Calculated properties

[DFT (PBE)] Sc4AlN5 in C2/m, +1% biaxial strain in the (010) plane: cell parameter a = 10.51 Å, lattice constant b = 3.126 Å, unit-cell edge length c = 7.769 Å, density = 4.126 g/cm³, mean NN distance = 2.198 Å, minimum first-shell coordination distance d_min of Sc = 2.216 Å
[PBE+D3(BJ)] SnPtS4 in P-3m1: cell parameter a = 3.616 Å, unit-cell edge length c = 10.63 Å, density = 6.099 g/cm³, mean NN distance = 2.486 Å, minimum first-shell coordination distance d_min of Sn = 2.567 Å, maximum distance from Sn to its first-shell neighbors = 2.567 Å
[DFT (PBE)] BiHf₂KO₆ in #38, Amm2 symmetry before relaxation: cell parameter a = 8.337 Å, lattice constant b = 5.833 Å, unit-cell edge length c = 5.996 Å, density = 7.985 g/cm³, mean NN distance = 2.155 Å, minimum pair distance r_min around Bi sites = 2.170 Å
[DFT (PBEsol)] LaYPt4Ga4 in P4mm, at 16 GPa: cell parameter a = 4.015 Å, unit-cell edge length c = 10.45 Å, density = 12.69 g/cm³, mean NN distance = 2.541 Å, minimum first-shell coordination distance d_min of Pt = 2.335 Å, maximum distance from Pt to its first-shell neighbors = 2.482 Å